| crystal | case | theory | remark | Ga 1s binding energy shift without final-state effects, relative to the Ga average in the defect-free film [eV] | initial-state ΔBE(Ga 1s) vs. the same atom without the defect [eV] |
|---|---|---|---|---|---|
| reduced-density amorphous InGaZnO<sub>4</sub> (ρ = 4.75 g cm⁻³) | Ga atom (bonded to 4 O; 3.54 Å from the defect) at an O vacancy (charge +2; the missing O was bonded to 1 In, 1 Ga and 1 Zn; nearest metals Zn at 1.7 Å, In at 2.3 Å, Ga at 2.3 Å, Ga at 3.3 Å and Zn at 3.5 Å) | DFT (r2SCAN) | not checked against measurements; a learned potential made the glass; without the cell's charged background, about 0.2 eV higher per unit of positive charge; with the core hole its sign may differ | 0.44 | 0.23 |